Computed values

rhombohedral Sc4CoPd2Zn in R-3m | r²SCAN+rVV10 | electronic density of states near the Fermi level (within about 0.4 eV): 0.593 states/eV per atom
HfTiMo2N2 in Pm | DFT (PBEsol) | electronic density of states near the Fermi level (within about 0.4 eV): 0.456 states/eV per atom
Nb3Mo3Al2C4 in P3m1 | HSE06 hybrid DFT | electronic density of states near the Fermi level (within about 0.4 eV): 0.437 states/eV per atom
hexagonal SrZnSn in P63/mmc, Zn-site Mg, 1 in every 8 substituted | vdW-DF2 | electronic density of states near the Fermi level (within about 0.4 eV): 0.227 states/eV per atom
monoclinic TaWMo2S8 in Pm | MS-B86bl | electronic density of states near the Fermi level (within about 0.4 eV): 0.237 states/eV per atom
tetragonal CaPtN in P42/mmc | r2SCAN meta-GGA | electronic density of states near the Fermi level (within about 0.4 eV): 0.288 states/eV per atom
Pd2Si in P4/nmm | DFT (PBEsol) | electronic density of states near the Fermi level (within about 0.4 eV): 0.177 states/eV per atom
rhombohedral BaPt3 in R-3m, Ba-site Sr, 1 in every 8 substituted | r2SCAN meta-GGA | electronic density of states near the Fermi level (within about 0.4 eV): 0.451 states/eV per atom